Compound, Case, Method, Remark, ΔEB(Si 2p) referenced to the average line position inside the silicon [eV]
nitrided SiO2 film on the Si(001) substrate, "Si atom (bonded to 2 O at 1.61 to 1.66 Å, 1 N at 1.74 Å and 1 Si at 2.36 Å; 1.1 Å into the amorphous SiO2 from the interface) in a stack", HSE06 ΔSCF, atoms' shifts narrowly missed their lab check; one small model of the interface; the frozen core made Si's shifts 12% too large in test molecules; includes this model's interface dipole, 2.51